Cs₂CaTa₂O₇ (I4/mmm) / r2SCAN shifted to the HSE06 gap / RI (long-wavelength limit): 1.97 / ε_inf: 3.88 / refractive index at 589 nm: 2.01 / optical anisotropy Δn in the long-wavelength limit: 0.047 / birefringence (λ = 589 nm): 0.047 / Abbe number (νd): 33
K₃Gd(C₂O₄)₃·3H₂O (P1̄) / r2SCAN+rVV10 shifted to the HSE06 gap / RI (long-wavelength limit): 1.59 / ε_inf: 2.52 / refractive index at 589 nm: 1.60 / optical anisotropy Δn in the long-wavelength limit: 0.135 / birefringence (λ = 589 nm): 0.144 / Abbe number (νd): 53
Y₄Al₂O₉ (P2₁/c) / r2SCAN shifted to the HSE06 gap / RI (long-wavelength limit): 1.81 / ε_inf: 3.29 / refractive index at 589 nm: 1.84 / optical anisotropy Δn in the long-wavelength limit: 0.019 / birefringence (λ = 589 nm): 0.020 / Abbe number (νd): 50 [experiment: Y4Al2O9 (phase not stated): refractive index 1.76 (sputtered film, visible range)]
Sr₆Co₃FeO₁₂ (C2) / r2SCAN+U shifted to the HSE06 gap / RI (long-wavelength limit): 2.07 / ε_inf: 4.30 / refractive index at 589 nm: 2.17 / optical anisotropy Δn in the long-wavelength limit: 0.205 / birefringence (λ = 589 nm): 0.269 / direct absorption onset at α = 1 μm⁻¹: 2.86 eV
Sr₂ScGaO₅ (Cmc2₁) / r2SCAN shifted to the HSE06 gap / RI (long-wavelength limit): 1.88 / ε_inf: 3.52 / refractive index at 589 nm: 1.91 / optical anisotropy Δn in the long-wavelength limit: 0.045 / birefringence (λ = 589 nm): 0.048 / Abbe number (νd): 41
Na₂TlMnO₄ (P2/m) / r2SCAN+U shifted to the HSE06 gap / RI (long-wavelength limit): 2.07 / ε_inf: 4.27 / refractive index at 589 nm: 2.16 / optical anisotropy Δn in the long-wavelength limit: 0.286 / birefringence (λ = 589 nm): 0.318 / direct absorption onset at α = 1 μm⁻¹: 3.05 eV
NaSb₂F₇·H₂O (P2₁/c) / r2SCAN shifted to the HSE06 gap / RI (long-wavelength limit): 1.62 / ε_inf: 2.62 / refractive index at 589 nm: 1.64 / optical anisotropy Δn in the long-wavelength limit: 0.041 / birefringence (λ = 589 nm): 0.046 / Abbe number (νd): 39
Li₂PbMnF₆ (R3) / r2SCAN+U shifted to the HSE06 gap / RI (long-wavelength limit): 1.64 / ε_inf: 2.68 / refractive index at 589 nm: 1.66 / optical anisotropy Δn in the long-wavelength limit: 0.009 / birefringence (λ = 589 nm): 0.008 / Abbe number (νd): 46